DFT results

Mn3Ta6O11 (P-3m1); r2SCAN+U; largest atomic moment: 4.23 μB; magnetisation: 0.00 T; lead of parallel spins over the best other order: -19 meV per magnetic atom